Simulation summary

La2NiCuZn4 (Amm2, no. 38); DFT-r2SCAN; small-sphere absorption in water over the 400–700 nm range 15 μm²/μm³; small-sphere absorption in water over the 700–1350 nm range 5.2 μm²/μm³
TiFeGe (I4/mmm, no. 139); DFT-r2SCAN; small-sphere absorption in water over the 400–700 nm range 15 μm²/μm³; small-sphere absorption in water over the 700–1350 nm range 5.4 μm²/μm³
Ca4MgRh (C2/c, no. 15); DFT-r2SCAN; small-sphere absorption in water over the 400–700 nm range 42 μm²/μm³; small-sphere absorption in water over the 700–1350 nm range 6.0 μm²/μm³
LaGaSn (Cc, no. 9); DFT-r2SCAN; small-sphere absorption in water over the 400–700 nm range 11 μm²/μm³; small-sphere absorption in water over the 700–1350 nm range 4.9 μm²/μm³
Ti2AgN (R-3m, no. 166); DFT-r2SCAN; small-sphere absorption in water over the 400–700 nm range 18 μm²/μm³; small-sphere absorption in water over the 700–1350 nm range 6.6 μm²/μm³
La2Ag2Ga3 (C2/m); DFT-r2SCAN; small-sphere absorption in water over the 400–700 nm range 16 μm²/μm³; small-sphere absorption in water over the 700–1350 nm range 5.1 μm²/μm³
MoPd3Pt4 (I4/mmm, no. 139); DFT-r2SCAN; small-sphere absorption in water over the 400–700 nm range 10 μm²/μm³; small-sphere absorption in water over the 700–1350 nm range 2.2 μm²/μm³
CaZn4Ge2 (P2/m); DFT-r2SCAN; small-sphere absorption in water over the 400–700 nm range 7.9 μm²/μm³; small-sphere absorption in water over the 700–1350 nm range 6.4 μm²/μm³